First-principles data

one Ar atom on free-standing monolayer h-BN with a four-atom hole (one N and its three neighbours) whose 6 rim atoms each carry one H, at the transition state for passing through; HSE06-D3(BJ) on r²SCAN+rVV10 geometries; theoretical E_g at Γ (74-atom periodic sheet) 5.51 eV
one CO molecule on a substrate-free single-layer h-BN nanosheet with a triangular N-centered tetravacancy lined by 6 O atoms in place of the original rim atoms, in its physisorption well; r²SCAN+rVV10; theoretical E_g at Γ (68-atom periodic sheet) 5.02 eV
one Ne atom on defective freestanding ML 1H-MoS2 (single S vacancy in the top plane), in its physisorption well on the upper side; HSE06-D3(BJ) on r²SCAN+rVV10 geometries; theoretical E_g at Γ (80-atom periodic sheet) 1.72 eV
one molecule of CH4 on a pristine free-standing double layer of hexagonal SiO2, at the transition state for passing through; HSE06-D3(BJ) on r²SCAN+rVV10 geometries; theoretical E_g at Γ (84-atom periodic sheet) 7.41 eV